According to rev-vdW-DF2, the band of the C-C stretch of CH3 bonded to C (mixed with the rock of CH3 bonded to C; one mode per cell) at the reacting site before the step O-H* + O-Ru(EtCp)* → (O)2Ru* + EtCpH (earlier: Ru(EtCp)(dmpd) binds at O-H and loses dmpd as Hdmpd; dmpd = 2,4-dimethylpentadienyl) on OH-terminated amorphous SiO2 (4.1 OH nm⁻²) (cell covering 1.5 square nanometres) (remark: such values missed their lab check in r2SCAN+rVV10; one small patch, and a learned potential made the glass) has a harmonic vibrational wavenumber ν̃ of 964 1/cm.